Calculated properties

| Formula | Theory | Result |
|---|---|---|
| Ta(110)/PrCuS2(001) stack | r2SCAN+rVV10 | minimum interfacial distance 2.44 Å; interface dipole potential step ΔV 0.415 eV |
| BaHCl(001)/Si(100) stack | r2SCAN+rVV10 | minimum interfacial distance 2.38 Å; interface dipole potential step ΔV -0.856 eV |
| CuS(0001)/Ag3PS4(010) stack | r2SCAN+rVV10 | minimum interfacial distance 2.25 Å |
| Y2C(0001)/BaAgSb(0001) stack | r2SCAN+rVV10 | minimum interfacial distance 4.02 Å; interface dipole potential step ΔV 2.43 eV |
| SrMg(100)/Ba2SnO4(001) stack | r2SCAN+rVV10 | minimum interfacial distance 2.02 Å; interface dipole potential step ΔV 2.83 eV |
| ScRh3(110)/KF(100) stack, fit 2 | r2SCAN+rVV10 | minimum interfacial distance 2.16 Å; interface dipole potential step ΔV 3.25 eV |
| Im-3m V(111) on P-6m2 InSe(0001) | r2SCAN+rVV10 | minimum interfacial distance 2.44 Å; interface dipole potential step ΔV -1.56 eV |
| Mo2C(101)/hexagonal MoTe2(0001) stack | r2SCAN+rVV10 | minimum interfacial distance 2.67 Å; interface dipole potential step ΔV -0.208 eV |
| Ti(10-10)/ZrSiO4(110) stack | r2SCAN+rVV10 | minimum interfacial distance 2.14 Å; interface dipole potential step ΔV -0.193 eV |
| HfN(100)/SnF4(001) stack | r2SCAN+rVV10 | minimum interfacial distance 1.92 Å; interface dipole potential step ΔV -4.72 eV |
| Sb(0001)/Cd2GeAs4(100) stack | r2SCAN+rVV10 | minimum interfacial distance 2.66 Å; interface dipole potential step ΔV -0.684 eV |
| Cu(111)/HfSe2(0001) stack | r2SCAN+rVV10 | minimum interfacial distance 2.41 Å; interface dipole potential step ΔV -0.0591 eV |